Calculated properties

When a (1 1 0)-oriented surface of K$_3$GaS$_3$ (#14) is calculated with r2SCAN, the surface energy σ is 0.29 J m⁻².
We ran r2SCAN on a (0 0 1)-oriented surface of Zr$_4$MnCu (#97) and found that its surface energy σ is 1.76 J m⁻².
When a (0 2 3)-oriented surface of Pd$_{13}$S$_2$ (#2) is calculated with RPBE, the surface energy σ is 0.78 J m⁻².
When a (1 0 1)-oriented surface of tetragonal β-Bi$_2$O$_3$ is calculated with r2SCAN, the surface energy σ is 0.37 J m⁻².
We ran r²SCAN+rVV10 on a (01$\bar{1}$8)-oriented surface of ZnInSbSe (#160) and found that its surface energy σ is 0.42 J m⁻².
We ran r2SCAN on a (01$\bar{1}$2)-oriented surface of Ca$_3$As$_2$ (#167) and found that its surface energy σ is 0.58 J m⁻².
When a (01$\bar{1}$1)-oriented surface of Ca$_3$Al$_3$SbSi$_2$O$_{14}$ (#150) is calculated with r2SCAN (remark: may be polar), the surface energy σ is 1.47 J m⁻².
When the (111) surface of TbIrGa3 (Pm-3m) is calculated with r2SCAN, the surface energy σ is 1.41 J m⁻².
We ran r2SCAN on a (1 1 0)-oriented surface of Ba$_2$Zr$_3$S$_8$ (#12) and found that its surface energy σ is 0.42 J m⁻².
We ran PBEsol on a (10$\bar{1}$1)-oriented surface of GaTi$_3$N$_2$ (#194) and found that its surface energy σ is 1.99 J m⁻².
We ran r2SCAN on a (2 0 1)-oriented surface of Sc$_2$Ti$_2$N$_3$ (#12) and found that its surface energy σ is 1.64 J m⁻².
We ran r²SCAN+rVV10 on a (1 1 0)-oriented surface of CuAu-ordered InGaSb$_2$ and found that its surface energy σ is 0.71 J m⁻².
When the (111) surface of L12 Ni3Ge (Pm-3m) (no spin) is calculated with PBEsol, the surface energy σ is 1.97 J m⁻².
When a (11$\bar{2}$3)-oriented surface of CdGaAl$_3$Sb$_4$Se (#160) is calculated with r²SCAN+rVV10 (remark: may be polar), the surface energy σ is 0.81 J m⁻².
We ran r²SCAN+rVV10 on a (1 1 0)-oriented surface of PrSn$_3$ (#221) and found that its surface energy σ is 0.78 J m⁻².
When a (0001)-oriented surface of Hf$_5$Ge$_3$ (#193) (different surface termination) is calculated with PBEsol, the surface energy σ is 2.01 J m⁻².
We ran r2SCAN on a (1 0 1)-oriented surface of La$_2$SnSb (#63) and found that its surface energy σ is 0.64 J m⁻².
We ran r2SCAN on a (0 0 1)-oriented surface of TlCu$_3$Se$_2$ (#12) and found that its surface energy σ is 0.16 J m⁻².
When the (101) surface of Ni2Si (Pnma) (no spin) is calculated with r2SCAN, the surface energy σ is 2.04 J m⁻².
We ran r²SCAN+rVV10 on a (0 0 1)-oriented surface of Ta$_2$VSe$_2$S$_4$ (#8) and found that its surface energy σ is 0.18 J m⁻².
We ran r2SCAN on a (10$\bar{1}$2)-oriented surface of YCuGe (#194) and found that its surface energy σ is 1.31 J m⁻².
When a (0 0 1)-oriented surface of KSrTa$_2$O$_6$ (#123) is calculated with PBEsol, the surface energy σ is 1.20 J m⁻².
When a (0001)-oriented surface of rhombohedral BiFeO$_3$ (#161) is calculated with r²SCAN+U+rVV10, the surface energy σ is 1.27 J m⁻².
We ran r2SCAN on the (02-21) surface of Na9ScMo6O24 (R-3) and found that its surface energy σ is 0.44 J m⁻².